Compound	Symmetry	Method	Shortest distance from Au to another atom [Å]
TiAu₄	C2/m	r²SCAN	2.773